rev-vdW-DF2 predicts that PbBeSTe (space group R3m) (under uniaxial strain of -1.2% in the [11-20] direction) has a mean transverse strain of 0.693 %.
PET-OMAD-S (machine-learned potential) predicts that MoGeSi (space group I4mm) (under uniaxial strain of +3% in the [110] direction) has a volume of 14.3 Å³/atom.
HSE06@PBE gives silicon carbide (space group R3m) a calculated smallest direct gap of 2.501 eV. As measured, SiC (3C, F-43m) has a smallest direct gap of 6.0 eV (298 K).
DFT-PBEsol gives In2Hf4CN (space group P-3m1) a volume of 16.8 Å³/atom.
vdW-DF-cx gives HgPbO2 (space group Pmma) (remark: doubtful: it relaxed to a cell whose proportions differ from the given one's by over 8%; without LO-TO splitting) a top optical phonon of 217 cm-1.
hybrid DFT (HSE06) gives a 2D sheet of boron antimonide (under an in-plane biaxial strain of +2.4%) a calculated smallest direct gap of 0.646 eV.
DFT-PBE predicts that B2NP (space group P3m1) has a density of 3.124 g/cm³, a mean distance to the nearest neighbour of 1.700 Å, a lattice constant a of 2.897 Å, a lattice constant c of 4.871 Å and a mean distance from the P site to its 4 nearest neighbours of 1.884 Å.
SevenNet-l3i5+D3(BJ) (machine-learned potential) predicts that Mg2PI (space group R3m) (fixed Mg2PBr cell) has an elastic constant C44 of 5.80 GPa.